Calculated properties

SnGe$_2$SiO$_8$ in C2/m, no. 12, (001) biaxial strain, ε = -1.5%; PBE0@PBE; theoretical lowest direct bandgap 5.163 eV